Within HSE, an O vacancy with 2 F atoms added near the interface between Al2O3 and Si(001) (in amorphous Al2O3, 0.2 Å from interface 1, where the upper (001) face of Si meets Al2O3) (remark: one site in one model; not checked against measurements) is found to have a binding energy (positive if bound) relative to 2 separate atoms of interstitial F 7.1 Å into the amorphous Al2O3 (Fermi level at the VBM of Si) of 1.64 eV, a binding energy (positive if bound) relative to 2 separate atoms of interstitial F 7.1 Å into the amorphous Al2O3 (Fermi level at mid-gap of Si) of 0.51 eV and a binding energy (positive if bound) relative to 2 separate atoms of interstitial F 7.1 Å into the amorphous Al2O3 (Fermi level at the CBM of Si) of -0.61 eV.